Calculated properties

| Crystal | Case | Theory | Remark | Thermodynamically stable charge state for E_F at the Si0.75Ge0.25 valence band maximum [e] | Thermodynamically stable charge state at E_F = E_CBM in Si0.75Ge0.25 [e] |
|---|---|---|---|---|---|
| interstitial H near the interface of SiO2 on Si0.75Ge0.25(110) strained to Si | 0.1 Å into the Si0.75Ge0.25 from interface 2, bonded to 1 O at charge +1, bonded to 1 Si at charge -1 | HISS | one site in one model; shallow levels aren't counted; its depth differs with its charge | 1 | -1 |
| a Si vacancy with added 3 H near the interface of HfO2/SiO2 on Si0.75Ge0.25(001) strained to Si | 3.1 Å into the Si0.75Ge0.25 from interface 1, the upper (001) face of Si0.75Ge0.25 against SiO2 | HSE06 hybrid DFT | one site in one model; shallow levels aren't counted | 1 | -1 |